Crystal, System, Method, Remark, "pre-modification mean ICOHP of the Mo-Mo back bonds that survive, at surface Mo that becomes bonded to 1 added F [eV]", "Mean ICOHP per intact Mo–Mo back bond in the modified surface, surface Mo carrying 1 added F [eV]"
"initially bare Mo(100), after adsorbing 20.2 F per nm²", 0.79 nm² cell, r2SCAN+rVV10, "a rebuilt layer, which a real surface needn't reach; from a provisional projection; r2SCAN+rVV10's magnetism here may be an artefact", -2.07, -2.00